## wurtzite ZnO co-doped with Na (16.7% of cation sites) and Al (16.7% of cation sites), cell and ions relaxed to zero stress, one Zn<sub>32</sub>Na<sub>8</sub>Al<sub>8</sub>O<sub>48</sub> SQS cell, single ferroelectric domain
r2SCAN+rVV10 results
remark: not checked against measurements
stiffness matrix element C11: 175 GPa
stiffness matrix element C12: 103 GPa
stiffness matrix element C13: 91 GPa
stiffness matrix element C33: 164 GPa
stiffness matrix element C44: 36 GPa

## polar Pca2₁ phase of ZrO<sub>2</sub> with 18.8 cat.% Sm and compensating vacancies on 4.69% of O sites, stress-free, one Zr<sub>26</sub>Sm<sub>6</sub>O<sub>61</sub> SQS, monodomain, 1 = long axis, 3 = polarization direction with fluorite as the nonpolar reference
r²SCAN results
remark: not checked against measurements; the polar phase is strongly distorted
stiffness matrix element C11: 291 GPa
stiffness matrix element C22: 361 GPa
stiffness matrix element C33: 358 GPa
stiffness matrix element C23: 127 GPa
stiffness matrix element C13: 90 GPa
stiffness matrix element C12: 114 GPa

## wurtzite ZnO co-doped with Li (4.17% of cation sites) and Al (4.17% of cation sites), cell and ions relaxed to zero stress, one Zn<sub>44</sub>Li<sub>2</sub>Al<sub>2</sub>O<sub>48</sub> SQS cell, single ferroelectric domain
GGA-PBEsol results
remark: not checked against measurements
stiffness matrix element C11: 197 GPa
stiffness matrix element C12: 117 GPa
stiffness matrix element C13: 102 GPa
stiffness matrix element C33: 208 GPa
stiffness matrix element C44: 37 GPa

## polar Pca2₁ phase of Hf<sub>0.5</sub>Zr<sub>0.5</sub>O<sub>2</sub> with 18.8 cat.% Sb and compensating vacancies on 4.69% of O sites, stress-free, one Hf<sub>13</sub>Zr<sub>13</sub>Sb<sub>6</sub>O<sub>61</sub> SQS, monodomain, 1 = long axis, 3 = polarization direction with fluorite as the nonpolar reference
HSE results
remark: not checked against measurements
stiffness matrix element C11: 228 GPa
stiffness matrix element C22: 272 GPa
stiffness matrix element C33: 291 GPa
stiffness matrix element C23: 85 GPa
stiffness matrix element C13: 51 GPa
stiffness matrix element C12: 76 GPa